First-principles data

crystal; symmetry; case; theory; BEEF-vdW ensemble spread in ΔE_ads(CO) [eV]
Mg2Rh3P3; Immm, orthorhombic; (001) face; the study of adsorption in BEEF-vdW (on RPBE's structures); 0.16
C15 ZrMo2; -; (311) face; the study of adsorption in BEEF-vdW (on RPBE's structures); 0.22
Ti2Zn2Al; Cmmm, orthorhombic; (111) face; the study of adsorption in BEEF-vdW (on RPBE's structures); 0.15
Ni2SbTe; P-6m2; (10-10) surface; the study of adsorption in BEEF-vdW (on RPBE's structures); 0.15
Li6Pt2Cu; R-3m; (11-20) surface; the study of adsorption in BEEF-vdW (on RPBE's structures); 0.28
Li2AuGe; F-43m; (111) surface; the study of adsorption in BEEF-vdW (on RPBE's structures); 0.23
LaPt5Ge2; Immm, orthorhombic; (110) face; the study of adsorption in BEEF-vdW (on RPBE's structures); 0.24
Ca2Rh3P3; Immm, orthorhombic; (001) face; the study of adsorption in BEEF-vdW (on RPBE's structures); 0.18
W5Si3 (pentatungsten trisilicide); I4/mcm, tetragonal; (110) face; the study of adsorption in BEEF-vdW (on RPBE's structures); 0.11
HfZr7; P-6m2, hexagonal; (0001) face, slab: large; the study of adsorption in BEEF-vdW (on RPBE's structures); 0.27
ZrPd6Zn; P4/mmm, tetragonal; (100) face; the study of adsorption in BEEF-vdW (on RPBE's structures); 0.14
NbPd2; Immm, orthorhombic; (110) face, slab: large; the study of adsorption in BEEF-vdW (on RPBE's structures); 0.17
Zr2TaC2; C2/c, monoclinic; (10-1) face; the study of adsorption in BEEF-vdW (on RPBE's structures); 0.38
Ti5Si4; Pnma; (010) surface; the study of adsorption in BEEF-vdW (on RPBE's structures); 0.20
Hf3CoGe3; C2/m, monoclinic; (20-1) face; the study of adsorption in BEEF-vdW (on RPBE's structures); 0.23
TaRuB; Pmma, orthorhombic; (311) face; the study of adsorption in BEEF-vdW (on RPBE's structures); 0.21